Simulation summary

triclinic PbMg3SrN4 in P1, triclinic, Cm order with 36% unlike pairs by hybrid DFT (HSE06) (remark: doubtful: a label or description may not fit the structure that was computed) -> configurational energy relative to the ordered Cm structure containing 46% unlike pairs 0.009 meV atom⁻¹